Computed values

| crystal | system | theory | remark | C_Q (e²qQ/h) of ¹⁷O [MHz] | asymmetry parameter η of the electric field gradient tensor |
|---|---|---|---|---|---|
| a-InGaZnO4 cooled at a rate of 3 × 10¹² K/s | O atom (bonded to 2 Ga and 2 Zn at 1.86 to 2.10 Å), quenched, defect-free, sample ID 5 | r²SCAN | such values missed their lab check; a learned potential made the glass | 3.47 | 0.80 |